Task: estimate the LDA result for Ba2TiSnO6 (Fm-3m).
Answer: lowest zone-centre optic mode frequency (negative when imaginary) 129.3 cm-1, ⟨ε∞⟩ 5.274, static refractive index n(0) averaged over directions 2.296 and Δn (ne − no) 0.000

Q: What does PBEsol give for In4BrClI2 (Cm, #8)?
A: The lowest zone-centre optic mode frequency (negative when imaginary) is 22.00 cm-1.

Task: estimate the PBE result for CCr2 (P-3m1, #164).
Answer: lowest zone-centre optic mode frequency (negative when imaginary) 256.0 cm-1

Task: estimate the PBEsol result for ordered Sn0.5Ge0.5Se (R-3m, #166) (+1.2% strain applied along the [11-20] axis).
Answer: lowest zone-centre optic mode frequency (negative when imaginary) -55.58 cm-1